Computed values

Within r²SCAN, NaIn3Sb2Te2 [P-4m2] is found to have a formation energy of -0.48 eV/atom.

Within r2SCAN+rVV10, rhombohedral MnHfF6 [R-3, rhombohedral] (remark: doubtful: it relaxed to a cell whose proportions differ from the given one's by over 8%) is found to have a formation energy of -3.65 eV/atom.

cubic BaSrAlNbO6 [F-43m, cubic] was studied in r²SCAN, where its formation energy equals -3.31 eV/atom.

orthorhombic CuInSn [Ima2, orthorhombic] was studied in r²SCAN, where its formation energy equals 0.06 eV/atom.

cubic MgTa3C [Pm-3m, cubic] was studied in r2SCAN+SOC (remark: doubtful: it includes the strain energy of another functional's geometry), where its formation energy equals -0.03 eV/atom.

monoclinic MgZn4SeS2Te2 [Cm, monoclinic] was studied in GGA-PBEsol, where its formation energy equals -0.71 eV/atom.

tetragonal Ba2MnZn2Sb2O2 [I4/mmm, tetragonal] was studied in optB88-vdW (remark: doubtful: it includes the strain energy of another functional's geometry), where its formation energy equals -1.33 eV/atom.

Within AM05, rhombohedral ZrCoGe2Si2 [R3m, rhombohedral] is found to have a formation energy of -0.45 eV/atom.

Within GGA-PBEsol, rhombohedral In3GaAs4 [R3m, rhombohedral] is found to have a formation energy of -0.21 eV/atom.

Within LDA, Ag2GeO3 [P212121] (remark: doubtful: it includes the strain energy of another functional's geometry) is found to have a formation energy of -0.98 eV/atom.

orthorhombic Sc3AlSi2 [Immm, orthorhombic] was studied in r²SCAN, where its formation energy equals -0.74 eV/atom.

Within LDA, tetragonal CsKH2I4 [I422, tetragonal] is found to have a formation energy of -1.08 eV/atom.

Within SevenNet-l3i5 (machine-learned potential), monoclinic Cd2Sn2S3Se [Cm, monoclinic] is found to have a formation energy of -0.47 eV/atom.

W2TiC3 [I4/mmm] was studied in PET-OMAD-S (machine-learned potential), where its formation energy equals -0.27 eV/atom.

Within r²SCAN, Mg3Hg3Se2S4 [Cm] is found to have a formation energy of -0.89 eV/atom.

orthorhombic MgSi [Pnma, orthorhombic] was studied in PET-OMat-S (machine-learned potential), where its formation energy equals -0.04 eV/atom.